{"formula": "Ti4PdSi", "sg": "P4/mcc, tetragonal", "xc": "r2SCAN", "reflectance at 450 nm [%]": 50, "reflectance at 550 nm [%]": 50, "reflectance at 633 nm [%]": 56, "reflectance at 650 nm [%]": 57}
{"formula": "ScHfPt4Ge2", "sg": "Amm2, orthorhombic", "xc": "r2SCAN", "reflectance at 450 nm [%]": 50, "reflectance at 550 nm [%]": 50, "reflectance at 633 nm [%]": 48, "reflectance at 650 nm [%]": 48}
{"formula": "Cu2Au7", "sg": "P-62m", "xc": "r2SCAN", "reflectance at 450 nm [%]": 53, "reflectance at 550 nm [%]": 61, "reflectance at 633 nm [%]": 69, "reflectance at 650 nm [%]": 72}
{"formula": "LaRhGa3", "sg": "Cmcm", "xc": "r2SCAN", "reflectance at 450 nm [%]": 48, "reflectance at 550 nm [%]": 47, "reflectance at 633 nm [%]": 53, "reflectance at 650 nm [%]": 53}
{"formula": "PdAgZnGa", "sg": "F-43m, cubic", "xc": "r2SCAN", "reflectance at 450 nm [%]": 45, "reflectance at 550 nm [%]": 43, "reflectance at 633 nm [%]": 76, "reflectance at 650 nm [%]": 80}
{"formula": "Ta4GeP", "sg": "P4/mcc", "xc": "r2SCAN", "reflectance at 450 nm [%]": 51, "reflectance at 550 nm [%]": 51, "reflectance at 633 nm [%]": 52, "reflectance at 650 nm [%]": 52}
{"formula": "Ba2CaBiO6", "sg": "Fm-3m, cubic", "xc": "r2SCAN", "reflectance at 450 nm [%]": 10, "reflectance at 550 nm [%]": 8, "reflectance at 633 nm [%]": 6, "reflectance at 650 nm [%]": 6}
{"formula": "Zr4Ni3Pd", "sg": "Pmm2, orthorhombic", "xc": "r2SCAN", "reflectance at 450 nm [%]": 50, "reflectance at 550 nm [%]": 53, "reflectance at 633 nm [%]": 54, "reflectance at 650 nm [%]": 54}
{"formula": "BaMg2ZnGa", "sg": "I4mm, tetragonal", "xc": "r2SCAN", "reflectance at 450 nm [%]": 56, "reflectance at 550 nm [%]": 62, "reflectance at 633 nm [%]": 62, "reflectance at 650 nm [%]": 61}
{"formula": "V2CuAl", "sg": "P21/m, monoclinic", "xc": "r2SCAN", "reflectance at 450 nm [%]": 57, "reflectance at 550 nm [%]": 55, "reflectance at 633 nm [%]": 54, "reflectance at 650 nm [%]": 54}
{"formula": "La2Ni2GeSi", "sg": "P4mm, tetragonal", "xc": "r2SCAN", "reflectance at 450 nm [%]": 43, "reflectance at 550 nm [%]": 48, "reflectance at 633 nm [%]": 50, "reflectance at 650 nm [%]": 52}
{"formula": "CaPt4Ga2Al", "sg": "R-3m", "xc": "r2SCAN", "reflectance at 450 nm [%]": 54, "reflectance at 550 nm [%]": 64, "reflectance at 633 nm [%]": 65, "reflectance at 650 nm [%]": 65}
{"formula": "Ir6CuGa5", "sg": "Cmmm, orthorhombic", "xc": "r2SCAN", "reflectance at 450 nm [%]": 45, "reflectance at 550 nm [%]": 47, "reflectance at 633 nm [%]": 49, "reflectance at 650 nm [%]": 49}
{"formula": "Ca2Au2Sn", "sg": "Immm", "xc": "r2SCAN", "reflectance at 450 nm [%]": 58, "reflectance at 550 nm [%]": 63, "reflectance at 633 nm [%]": 68, "reflectance at 650 nm [%]": 69}
{"formula": "La2Pt4InAl3", "sg": "P-4m2", "xc": "r2SCAN", "reflectance at 450 nm [%]": 47, "reflectance at 550 nm [%]": 54, "reflectance at 633 nm [%]": 57, "reflectance at 650 nm [%]": 59}
{"formula": "Ba2LaAl2Sb4", "sg": "C2/m", "xc": "r2SCAN+rVV10", "reflectance at 450 nm [%]": 42, "reflectance at 550 nm [%]": 36, "reflectance at 633 nm [%]": 37, "reflectance at 650 nm [%]": 37}
{"formula": "Pd6CuZn", "sg": "P4/mmm, tetragonal", "xc": "r2SCAN", "reflectance at 450 nm [%]": 64, "reflectance at 550 nm [%]": 64, "reflectance at 633 nm [%]": 67, "reflectance at 650 nm [%]": 67}
{"formula": "ErAu3Al7", "sg": "R-3c, rhombohedral", "xc": "r2SCAN", "reflectance at 450 nm [%]": 58, "reflectance at 550 nm [%]": 58, "reflectance at 633 nm [%]": 58, "reflectance at 650 nm [%]": 58}
{"formula": "ScTi3Sn2N2", "sg": "P3m1, trigonal", "xc": "r2SCAN", "reflectance at 450 nm [%]": 46, "reflectance at 550 nm [%]": 52, "reflectance at 633 nm [%]": 52, "reflectance at 650 nm [%]": 52}
{"formula": "HfRuP", "sg": "P-62m, hexagonal", "xc": "r2SCAN", "reflectance at 450 nm [%]": 50, "reflectance at 550 nm [%]": 52, "reflectance at 633 nm [%]": 50, "reflectance at 650 nm [%]": 49}
{"formula": "RhZnAl2", "sg": "I-4m2, tetragonal", "xc": "r2SCAN", "reflectance at 450 nm [%]": 44, "reflectance at 550 nm [%]": 44, "reflectance at 633 nm [%]": 48, "reflectance at 650 nm [%]": 48}
{"formula": "ScVB4", "sg": "P6/mmm, hexagonal", "xc": "r2SCAN", "reflectance at 450 nm [%]": 49, "reflectance at 550 nm [%]": 56, "reflectance at 633 nm [%]": 58, "reflectance at 650 nm [%]": 58}
{"formula": "LuFe2B2", "sg": "I4/mmm, tetragonal", "xc": "r2SCAN", "reflectance at 450 nm [%]": 51, "reflectance at 550 nm [%]": 56, "reflectance at 633 nm [%]": 54, "reflectance at 650 nm [%]": 54}
{"formula": "LaMg2Al", "sg": "Cmcm, orthorhombic", "xc": "r2SCAN", "reflectance at 450 nm [%]": 66, "reflectance at 550 nm [%]": 64, "reflectance at 633 nm [%]": 65, "reflectance at 650 nm [%]": 65}
{"formula": "Ti2CrPt", "sg": "P4/mmm, tetragonal", "xc": "r2SCAN", "reflectance at 450 nm [%]": 54, "reflectance at 550 nm [%]": 53, "reflectance at 633 nm [%]": 55, "reflectance at 650 nm [%]": 56}
{"formula": "Sr2PtZn3Sn4", "sg": "P-4m2", "xc": "r2SCAN", "reflectance at 450 nm [%]": 55, "reflectance at 550 nm [%]": 56, "reflectance at 633 nm [%]": 49, "reflectance at 650 nm [%]": 47}
{"formula": "cubic perovskite EuPdH3", "xc": "r2SCAN", "reflectance at 450 nm [%]": 23, "reflectance at 550 nm [%]": 23, "reflectance at 633 nm [%]": 37, "reflectance at 650 nm [%]": 39}
{"formula": "CrMn5Fe2", "sg": "I4/mmm, tetragonal", "xc": "r2SCAN", "reflectance at 450 nm [%]": 53, "reflectance at 550 nm [%]": 62, "reflectance at 633 nm [%]": 62, "reflectance at 650 nm [%]": 62}
{"formula": "AgPd2Rh3Se8", "sg": "R3m, rhombohedral", "xc": "r2SCAN", "reflectance at 450 nm [%]": 47, "reflectance at 550 nm [%]": 47, "reflectance at 633 nm [%]": 44, "reflectance at 650 nm [%]": 44}
{"formula": "La2YAg2", "sg": "P21/m", "xc": "r2SCAN", "reflectance at 450 nm [%]": 56, "reflectance at 550 nm [%]": 63, "reflectance at 633 nm [%]": 64, "reflectance at 650 nm [%]": 64}
{"formula": "Mn2Co2NiIrAl2", "sg": "P-4m2, tetragonal", "xc": "r2SCAN", "reflectance at 450 nm [%]": 47, "reflectance at 550 nm [%]": 50, "reflectance at 633 nm [%]": 47, "reflectance at 650 nm [%]": 47}
{"formula": "MgRh2Ge2", "sg": "P21/m, monoclinic", "xc": "r2SCAN", "reflectance at 450 nm [%]": 41, "reflectance at 550 nm [%]": 43, "reflectance at 633 nm [%]": 44, "reflectance at 650 nm [%]": 44}